DFT results

Q: What does LAK on r2SCAN geometries give for a Zn atom (bonded to 5 O; 3.74 Å from the defect) at interstitial H (charge -1; as a hydroxyl; nearest metals Zn at 2.6 Å, In at 2.6 Å, In at 2.7 Å, Ga at 3.0 Å and In at 3.4 Å) in amorphous InGaZnO4 quenched at 270 K/ps (remark: such values missed their lab check; a learned potential made the glass; metals trap two of the electrons, and in HSE06 such forms are almost never as stable as charge +1)?
A: The zinc-67 quadrupolar coupling C_Q is 20.2 MHz.

Q: What does r2SCAN on r2SCAN+rVV10 geometries give for a surface N atom (bonded to 3 H; 2.8 Å above the adsorbate-free surface's top heavy atom) beside reacted HF (split into F (on Al) and H (on N)) on AlN(0001) with three NH2 and one NH3 per four outermost Al atoms, one on each (coverage 1.00 per nm²) (remark: the slab has an unscreened polarization field; other products may be lower)?
A: The ground-state Bader charge of N is -1.23 e and the final-state Bader charge of N, including the core-hole charge is -1.23 e.

Q: What does rev-vdW-DF2 on r2SCAN+rVV10 geometries give for single Pt atom on freestanding 1T-HfSe2 monolayer with two Se vacancies at nearest sites on opposite faces (remark: the same calculation in r2SCAN+rVV10 missed its lab check; may not be converged; the empty opening is metastable)?
A: The penetration transition-state energy vs. free atom is -6.58 eV and the energy of the penetration transition state referenced to the adatom on the pristine sheet is -1.88 eV.

Q: What does r2SCAN with semicore states give for an O atom (bonded to 2 In and 1 Ga at 1.81 to 2.24 Å) in amorphous In-Ga-Zn oxide (In:Ga:Zn = 1:3:2) (defect-free, quenched sample 4) (remark: such values missed their lab check; a learned potential made the glass)?
A: The ¹⁷O QCC (C_Q) is 4.54 MHz.

Q: What does ωB97M-V//ωB97X-D3(BJ) give for gaseous MoF2 (name: molybdenum difluoride) (remark: not checked against measurements; a ground state's spin is unsure)?
A: The adiabatic electron affinity (AEA) is 1.29 eV and the vertical detachment energy (VDE) of the anion is 1.89 eV.

Task: estimate the HSE06 on r2SCAN+rVV10 geometries result for layered hexagonal (held flat) Al0.83Sc0.17N with Lu on 4.17% of the cation sites (stress-free, one quasi-random Al38Sc8Lu2N48 cell) (remark: not checked against measurements).
Answer: valence band edge relative to the wurtzite VBM, with levels aligned at the anions 1.40 eV and LUMO level relative to the wurtzite phase's LUMO, aligned at the anions -0.31 eV

Task: estimate the HSE06-D3//r2SCAN+rVV10 result for NO on Si(100)(2×1) with a single OH and a single H on each dimer, the OH groups aligned on one side of the row (coverage 0.85 per nm², reacted: its N on 2 Si, its O on 1 Si, inserted into a surface bond, and in the surface 2 Si-Si bonds opened) (remark: not checked against measurements; other products may be lower).
Answer: reactive adsorption energy E_ads vs. gas-phase adsorbate (more negative = stronger binding) -1.57 eV

Q: What does r2SCAN-D4//ωB97X-D3(BJ) give for the gas-phase dissociative electron attachment e⁻ + SnH2Ph → SnH2 + Ph⁻ (remark: not checked against measurements)?
A: The thermochemical threshold Eth(0 K) is 1.26 eV.